We ran r²SCAN on the (0 1 0) monoclinic Na$_3$Fe$_5$O$_9$ surface in C2/c, monoclinic and found that its VBM depth below vacuum is 4.84 eV.